Simulation summary

Compound & Symmetry & Case & Functional & Remark & Result \\
\hline
Rb$_2$K$_4$AsBi & Amm2 & - & DFT-HSE06 & - & calculated bandgap 0.35 eV \\
Ga$_4$AlZn$_3$ & R$\bar{3}$m & - & DFT-r2SCAN & doubtful: the k-mesh, or the interpolation on it, may be too coarse & compression modulus 61 GPa \\
MnRuNiGa & F-43m & neutral Ni-on-Ga antisite, 32-atom cell, from the pure elements & DFT-r2SCAN & - & defect formation energy 1.84 eV \\
In$_2$CuLiS$_4$ & I$\bar{4}$ & neutral antisite In on the Cu sublattice ($\mathrm{In_{Cu}}$), supercell size: 40 atoms, reference: pure elements & MS1 & doubtful: it includes the strain energy of another functional's geometry & defect formation energy 1.67 eV \\
GaPdZr$_2$(110) surface & P4/mmm & 4.3 Å thick layer & DFT-HSE06 & - & electronic DOS in a window of about ±0.2 eV centered on the Fermi energy 0.880 states/eV per atom \\
FeZn2Al6 & P-62m & - & DFT (LDA) & - & electronic DOS in a window of about ±0.4 eV centered on the Fermi energy 0.433 states/eV per atom \\
TiVZn4 & P4/mmm & (110) surface, 9.6 Å film & DFT-PBEsol & doubtful & work function 4.20 eV \\
Sn$_2$InAlBa$_2$H$_2$ & Pm & - & DFT-PBEsol & - & mean atomic volume 24.4 Å3/atom \\
MgZr3Ni8 & Cm & neutral Ni vacancy (site 4 of 4), 36-atom cell & BEEF-vdW & - & electronic DOS in a window of about ±0.4 eV centered on the Fermi energy 0.841 states/eV per atom \\
Ga$_3$Co$_2$Ti & Cmcm & - & DFT-HSE06 & - & calculated bandgap 0.00 eV \\
SnZnNb$_4$C$_2$(11$\bar{2}$0) surface & P$\bar{6}$m2 & 7.9 Å thick layer & DFT-HSE06 & - & work function 3.69 eV \\
MgScZrIr & F-43m & Pb substituting for Mg, 1 in 8 & DFT-HSE06 & - & calculated E$_{gap}$ (HOMO-LUMO) 0.000 eV \\